First-principles data

r2SCAN predicts that SrMg4S3O2 in Cm has an average bond length from S to its 6 closest atoms of 2.636 Å and an average bond length from O to its 6 closest atoms of 2.414 Å.
PBEsol predicts that Ca2Mg4Te5S in C2/m has an average bond length from S to its 6 closest atoms of 2.786 Å and an average bond length from Te to its 6 closest atoms of 3.006 Å.